First-principles data

At the r2SCAN+rVV10 level, a single HfSe2 sheet on a polar monolayer In2Te3 substrate of the α-In2Se3 structure type ((2×2)/(√3×√3)R30° supercell, polar layer strained to match, polarization pointing away from HfSe2 on its octahedral side) (remark: not checked against measurements) shows a valence band maximum of HfSe2 relative to that of the polar layer of -0.042 eV, a HfSe2 VB edge position relative to E_vac below the polar layer of -4.857 eV, a conduction band offset of HfSe2 relative to the polar layer of -0.125 eV and a conduction band minimum of HfSe2 relative to the vacuum level below the polar layer of -3.938 eV. At the rev-vdW-DF2 with spin-orbit coupling level, monolayer boron phosphide on a polar monolayer of CuInP2Se6 (2×2 on 1×1 cells, the polar layer strained to fit, the polar layer's dipole away from boron phosphide, which lies on its side without the Cu) (remark: not checked against measurements) shows a valence band offset (boron phosphide's edge minus the polar layer's) of 0.337 eV, a valence band edge of boron phosphide relative to the vacuum below the polar layer of -5.133 eV, a conduction band offset (boron phosphide's edge minus the polar layer's) of 0.447 eV and a conduction band edge of boron phosphide relative to the vacuum below the polar layer of -4.202 eV. According to r2SCAN+rVV10, monolayer PtSe2 on a polar monolayer of CuGaP2Se6 (√3×√3 on 1×1 cells, rotated by 30°, the polar layer strained to fit, the polar layer's dipole away from PtSe2, which lies on its side without the Cu) (remark: not checked against measurements) has a valence band maximum of PtSe2 relative to that of the polar layer of 0.241 eV, a PtSe2 VB edge position relative to E_vac below the polar layer of -5.430 eV, a conduction band offset of PtSe2 relative to the polar layer of 0.627 eV and a conduction band minimum of PtSe2 relative to the vacuum level below the polar layer of -3.851 eV. At the optB86b-vdW level, a single ZrS2 sheet on a polar monolayer Al2Se3 substrate of the α-In2Se3 structure type (1×1 on 1×1 supercell, polar layer strained to match, polarization pointing away from ZrS2, which sits on the sixfold-coordinated side) (remark: not checked against measurements) shows a valence band maximum of ZrS2 relative to that of the polar layer of -0.178 eV, a ZrS2 VB edge position relative to E_vac below the polar layer of -4.689 eV, a conduction band offset of ZrS2 relative to the polar layer of -0.555 eV and a conduction band minimum of ZrS2 relative to the vacuum level below the polar layer of -3.582 eV.